tetragonal ZrTiIr6 in P4/mmm | WC | D(E) averaged from about 0.2 eV below to about 0.2 eV above E_F 0.726 states/eV per atom
orthorhombic HgZn4Se4Te in Imm2 | DFT-HSE06 | theoretical lowest direct band-gap energy E_dir 1.375 eV